DFT-HSE06 predicts that BiSb3V4O16 [P2, no. 3] (remark: doubtful: the cell and its end members may not have kept one structure) has a ΔE_mix vs. Pbcn BiVO4 and Pbcn SbVO4 of 2.611 meV atom⁻¹.